DFT results

Formula & Symmetry & Case & Theory & Result & observed \\
\hline
Pa3Sb4 & I-43d & +1% uniaxial strain along [110] & DFT-r2SCAN & ρ 10.21 g/cm³; average distance from each atom to its closest neighbor 3.118 Å; shortest Sb–neighbor distance in the first coordination shell 3.115 Å; longest Sb–neighbour distance in the first coordination sphere 3.462 Å; average lateral strain -0.293 % & - \\
cubic spinel CuRh2O4 & - & (001)-plane biaxial strain: +0.5% & DFT-PBEsol & ρ 7.172 g/cm³; average distance from each atom to its closest neighbor 2.016 Å; shortest Cu–neighbor distance in the first coordination shell 2.007 Å; longest Cu–neighbour distance in the first coordination sphere 2.007 Å; out-of-plane strain normal to (001) -0.896 % & - \\
Fe & I-43m & - & DFT-PBE & ρ 7.708 g/cm³ & Fe (α, Im-3m): density 7.87 g/cm³ \\
MgPbO2 & #38 & - & PBE+D3(BJ) & ρ 7.683 g/cm³; average distance from each atom to its closest neighbor 2.154 Å; lattice constant a 3.085 Å; unit-cell edge length b 3.074 Å; c lattice constant 12.01 Å; ⟨dNN⟩ (Pb site, 5-fold coordination) 2.534 Å & - \\
Y2Sc5GaN8 & #21 & - & DFT-r2SCAN & ρ 4.998 g/cm³; average distance from each atom to its closest neighbor 2.258 Å; lattice constant a 6.515 Å; unit-cell edge length b 9.144 Å; c lattice constant 6.518 Å; ⟨dNN⟩ (Ga site, 6-fold coordination) 2.301 Å & - \\
zinc-blende AlP & F-43m & - & DFT-PBEsol & ρ 2.355 g/cm³; average distance from each atom to its closest neighbor 2.368 Å; lattice constant a 5.468 Å; ⟨dNN⟩ (Al site, 4-fold coordination) 2.368 Å & density 2.4 g/cm³ (cubic, 300 K), a = 5.451 Å (cubic) \\
HfTaCN & #25 & - & DFT-PBEsol & ρ 13.88 g/cm³; average distance from each atom to its closest neighbor 2.245 Å & - \\
HgY & Pm-3m & - & DFT-PBEsol & ρ 9.755 g/cm³; average distance from each atom to its closest neighbor 3.175 Å; lattice constant a 3.666 Å; ⟨dNN⟩ (Hg site, 8-fold coordination) 3.175 Å & a = 3.677 Å (CsCl type) \\
PdPt3 & #225 & - & DFT-PBEsol & ρ 19.14 g/cm³; average distance from each atom to its closest neighbor 2.691 Å; lattice constant a 6.215 Å; ⟨dNN⟩ (Pt site, 8-fold coordination) 2.691 Å & - \\
Ba3Ca3InBiO2 & #115 & - & DFT-r2SCAN & ρ 5.254 g/cm³; average distance from each atom to its closest neighbor 2.741 Å; lattice constant a 5.214 Å; c lattice constant 10.32 Å; ⟨dNN⟩ (In site, 12-fold coordination) 3.674 Å & - \\
Nb4AsP3 & Fdd2 & - & DFT-PBEsol & ρ 7.028 g/cm³; average distance from each atom to its closest neighbor 2.525 Å; lattice constant a 6.674 Å; unit-cell edge length b 6.726 Å; c lattice constant 22.72 Å & - \\
MnWAl2 & P4/mmm & - & DFT-PBE & ρ 8.373 g/cm³; average distance from each atom to its closest neighbor 2.737 Å; lattice constant a 3.875 Å; c lattice constant 3.866 Å; ⟨dNN⟩ (W site, 8-fold coordination) 2.737 Å & - \\
LuYGa2O6 & #123 & - & DFT-PBE & ρ 7.467 g/cm³; average distance from each atom to its closest neighbor 2.064 Å; lattice constant a 5.396 Å; c lattice constant 3.814 Å; ⟨dNN⟩ (Ga site, 6-fold coordination) 1.907 Å & - \\
ZrHf2O6 & #21 & - & DFT-PBEsol & ρ 4.084 g/cm³; average distance from each atom to its closest neighbor 1.939 Å; lattice constant a 6.135 Å; unit-cell edge length b 10.68 Å; c lattice constant 6.751 Å; ⟨dNN⟩ (Hf site, 4-fold coordination) 1.936 Å & - \\
ZrTaSi2 & #59 & - & DFT-PBE & ρ 7.936 g/cm³; average distance from each atom to its closest neighbor 2.638 Å; lattice constant a 3.713 Å; unit-cell edge length b 7.495 Å; c lattice constant 4.937 Å; ⟨dNN⟩ (Ta site, 6-fold coordination) 2.640 Å & - \\
Hf3SiO8 & #115 & - & DFT-PBEsol & ρ 9.233 g/cm³; average distance from each atom to its closest neighbor 1.973 Å; lattice constant a 3.452 Å; c lattice constant 10.43 Å; ⟨dNN⟩ (Si site, 4-fold coordination) 1.904 Å & - \\